Simulation summary

* Co2 Se3 Zr1 (P21/m, #11): r2SCAN+rVV10 maximum local moment m_max 2.02 μ_B, saturation magnetisation μ_0M_s 0.21 T, absolute value of the spin polarization at E_F 17 %
* C1 Cr2 Hg2 (P-3m1, #164): DFT (r2SCAN) maximum local moment m_max 2.18 μ_B, saturation magnetisation μ_0M_s 0.00 T, absolute value of the spin polarization at E_F 0.00 %, min(E_non-FM) − E_FM -189 meV per magnetic atom
* Nb2 O7 Rh1 (C2/c, #15): r2SCAN+rVV10 maximum local moment m_max 0.33 μ_B, saturation magnetisation μ_0M_s 0.00 T, absolute value of the spin polarization at E_F 0.00 %, min(E_non-FM) − E_FM -5 meV per magnetic atom
* C2 Co2 Lu1 Y1 (P42/mcm, #132): DFT (r2SCAN) maximum local moment m_max 1.33 μ_B, saturation magnetisation μ_0M_s 0.00 T, absolute value of the spin polarization at E_F 0.00 %, min(E_non-FM) − E_FM -62 meV per magnetic atom